Computed values

## h-BN in P63/mmc, C on N's site next to Si on B's site, at the measured lattice, charge +1, spin 1/2, about Cs symmetry, nucleus: N with 2 B at 1.44 to 1.45 Å and 1 Si at 1.67 Å, 2.76 Å from the atom with the most spin, mean of 2 alike
PBEsol on HSE06 geometries results
isotropic hyperfine parameter A_iso of ¹⁴N: 1.37 MHz
nitrogen-14 anisotropic hyperfine parameter (A∥ − a)/2: 1.26 MHz
¹⁴N quadrupole coupling constant e²qQ/h: -1.17 MHz
net unpaired spin inside the atomic Voronoi polyhedron: 0.021 electrons

## HfO2 in Pca21, Si on Hf's site, net spin 1 μB at charge -1 and 0 μB at charge -2
HSE06 + one-dimensional multiphonon theory results
remark: such values missed their lab check badly, and real capture can be far faster
electron capture cross-section σn at 300 K via direct multiphonon emission, defect charge q = -1 before capture: 7.4e-17 cm²
electron capture cross-section σn at 150 K via direct multiphonon emission, defect charge q = -1 before capture: 2.2e-17 cm²
electron capture cross-section σn at 450 K via direct multiphonon emission, defect charge q = -1 before capture: 1.2e-16 cm²
direct multiphonon electron capture coefficient at 300 K for the defect in charge state -1: 6.3e-10 cm³/s
activation energy of the electron capture cross-section near 300 K, charge state -1: 0.03 eV

## S diffusing along the (10-11)[1-210] STGB of hcp Ru
DFT (r2SCAN) results
remark: this method missed its lab check
activation energy for diffusion along [1-210] (including any defect formation energy): 2.19 eV
activation energy for diffusion along [10-1-2] (including any defect formation energy): 3.77 eV
change in diffusion activation energy from bulk to boundary (direction of lowest activation energy): -0.80 eV
Qgb,min − Q_bulk + E_seg: -1.86 eV

## O_i point defect near the interface of a-Al2O3 on a-InGaZnO4, 1.5 Å into the amorphous InGaZnO4 from interface 2, bonded to 1 In + 2 O at charge +2, bonded to 1 Al + 1 Ga + 1 In + 1 Zn at charge -2
hybrid DFT (HSE06) results
remark: one site in one model; its depth differs with its charge; this method missed its lab check
isotropic 17O hyperfine parameter at the most spin-polarized atom in charge state -1: -41.7 MHz

## tetragonal perovskite PTO, silver replacing lead
hybrid DFT (HSE06) results
remark: this charge state isn't settled
Ag–O nearest-neighbour bond length for charge +1: 1.96 Å
off-center displacement of Ag (charge state +1): 1.28 Å
Ag–O nearest-neighbour bond length for charge -1: 2.58 Å
off-center displacement of Ag (charge state -1): 0.04 Å

## reaction CoCl2 + (CH3)2NNH2 → Co(CH3N(CH3)NH)Cl + HCl in the gas phase
collision-limit rate theory on PBE0-D3(BJ)//ωB97X-D3(BJ) results
remark: the same calculation in ωB97M-V missed its lab check on rates; no saddle was found, and the real rate may be far lower; the pair may be trapped as a complex
decadic logarithm of an upper limit on the reaction rate constant in cm³ per molecule per second at 100 °C in the high-pressure limit: -17.9
decadic logarithm of an upper limit on the reaction rate constant in cm³ per molecule per second at 200 °C in the high-pressure limit: -16.1
decadic logarithm of an upper limit on the reaction rate constant in cm³ per molecule per second at 300 °C in the high-pressure limit: -14.8
decadic logarithm of an upper limit on the reaction rate constant in cm³ per molecule per second at 400 °C in the high-pressure limit: -13.9

## (001) superlattice composed of the perovskites BaTiO3 and BaZrO3, 1 and 1 cation planes in turn, stress-free, space group Pmc21
DFT (LDA) results
remark: not checked against measurements
calculated bandgap energy: 2.73 eV

## BPSG with an atomic ratio B:P:Si = 3:2:14 (modeled as Si28B6P4O75), reaction B-O + CH3OH → B-OCH3 + H-O of one molecule with one B-O bond, post-reaction structure for one representative 1.36 Å bond, target B linked to 3 O, leaving-group O linked to 1 B and 1 Si at 124° to that bond
r2SCAN+rVV10 results
remark: the glass is a bond-switching model
QTAIM charge of the attacked B center: 2.42 e
net Bader charge on the departing O: -1.45 e
q_Bader(O of the molecule): -1.40 e
Bader charge on the transferred H atom: 0.66 e

## amorphous Ga-Zn oxide (Ga:Zn = 2:1), O atom (bonded to 3 Ga; 3.65 Å from the defect) at interstitial H (charge -1; as H on metal; nearest metals Ga at 1.7 Å, Zn at 1.8 Å, Ga at 2.2 Å, Zn at 3.0 Å and Ga at 3.1 Å)
DFT (r2SCAN) results
remark: such values missed their lab check; a learned potential made the glass; usually not the lowest form at this charge; the sign means little, as η is near 1
¹⁷O C_Q: 4.07 MHz
quadrupole asymmetry parameter η: 0.97

## m-zirconium dioxide, iron replacing zirconium, charge -2, spin 2, about C1 symmetry, nucleus: O with 2 Zr at 1.96 to 2.07 Å and 1 Fe at 2.09 Å, 2.09 Å from the atom with the most spin
hybrid DFT (HSE06) results
p contribution to the site's PAW-sphere spin magnetisation: 0.025 electrons

## cubic purple gold (AuAl2) in Fm-3m, No. 225, rhenium replacing aluminum, Δμi ≤ 0 and vacancy E_f ≥ 0 as the only bounds on the rich limits, no limits from other compounds
DFT (r2SCAN) results
remark: not checked against measurements
solution energy of Re under Au-rich conditions, relative to bulk Re: 2.64 eV
solution energy of Re under Al-rich conditions, relative to bulk Re: 3.37 eV

## α-quartz silicon dioxide in P3_221, No. 154, aluminum–zirconium defect pair (Al_Si–Zr_Si), C1-symmetric defect with net charge 0
HSE06 at r2SCAN's lattice results
average Al–O bond length over 3 bonds to the defect Al: 1.709 Å

## amorphous Ga-Zn mixed oxide with a molar Ga-to-Zn ratio of 1:2, Zn atom (with a share of the trapped electrons; neighbours O at 1.98, 2.04 and 2.14 Å; nearest metal Ga at 2.43 Å; 1.54 Å from the defect) at an O vacancy holding one H (charge -1; as H on metal; the missing O was bonded to 1 Ga and 2 Zn; nearest metals Zn at 1.5 Å, Ga at 1.6 Å, Zn at 1.9 Å, Ga at 3.2 Å and Zn at 3.2 Å)
HSE06 on r2SCAN geometries results
remark: such values missed their lab check; a learned potential made the glass; metals trap two of the electrons, and in HSE06 such forms are almost never as stable as charge +1
⁶⁷Zn quadrupolar coupling constant C_Q: 25.6 MHz
quadrupole asymmetry parameter η: 0.39

## diffusion of the pair of substitutional Cl and a vacancy on Ni sites along the coincidence interface of NiAl(110) with O-terminated α-quartz SiO2(0001), lattices matched 15:8 by surface cells, in-plane rotation 30°, SiO2 lattice strained to fit by 2.9% and 0.8%
RPBE results
remark: the same calculation in r2SCAN missed its lab check; an idealized interface
E_seg relative to the same defect in bulk NiAl (negative = bound): -5.29 eV

## amorphous In-Ga oxide (In:Ga = 2:1), O atom (neighbours Ga at 1.80 Å (which has 4 O), In at 2.15 Å (6 O), In at 2.16 Å (6 O); 3.25 Å from the defect) at an O vacancy holding two H (charge 0; as two H on metals; the missing O was bonded to 2 In and 2 Ga; nearest metals Ga at 2.0 Å, Ga at 2.0 Å, In at 2.6 Å, In at 2.6 Å and Ga at 3.5 Å)
LAK ΔSCF on r2SCAN geometries results
remark: not checked against measurements; a learned potential made the glass
ΔBE(O 1s) relative to the O mean in the defect-free film: 0.09 eV

## zinc-blende GaAs in F-43m, Si on As's site next to a vacancy of As, charge 0, C1 symmetry, local vibrational mode: the highest of 3
RPBE at r2SCAN's lattice results
harmonic wavenumber for a supercell of 64 lattice sites with single-k-point sampling: 394 cm^-1